NbMoSe3Te (P3m1) was studied in r2SCAN+D3(BJ) (remark: without LO-TO splitting), where its highest Γ-point phonon frequency equals 310 cm-1.
Cd₂SeTe₃Zn₂ (R3m) was studied in Stillinger-Weber (force field) (remark: without LO-TO splitting), where its highest Γ-point phonon frequency equals 273 cm-1.
AgAu (P6̄m2) was studied in r²SCAN, where its elastic constant C13 equals 95.30 GPa, its elastic constant C33 equals 190.8 GPa, its elastic constant C44 equals 26.74 GPa, its νH equals 0.396, its polycrystalline P-wave velocity equals 3.371 km s⁻¹ and its transverse sound velocity vt of the polycrystalline aggregate equals 1.399 km s⁻¹.
MgNiO₂ (I4₁/amd) (+2% equibiaxial strain in (001)) was studied in r²SCAN (remark: not the ground state), where its total magnetic moment per atom equals 0.50 Bohr magnetons per atom.
Within rSCAN, ordered Hf₀.₅Ti₀.₅Ru (P4/mmm) is found to have an atomic volume of 15.7 Å³/atom.
AgGaHg₂Se₄ (I4̄2m) was studied in BLYP, where its atomic volume equals 30.4 Å³/atom.
Within BEEF-vdW, luzonite AsCu₃S₄ (remark: doubtful: it includes the strain energy of another functional's geometry) is found to have an enthalpy of formation of -0.23 eV/atom. Experiment gives AsCu3S4 (enargite, Pmn21) a formation enthalpy of -179 kJ/mol (298.15 K).
Within r²SCAN, CaLaSi₂ (Cmcm) is found to have an enthalpy of formation of -0.69 eV/atom.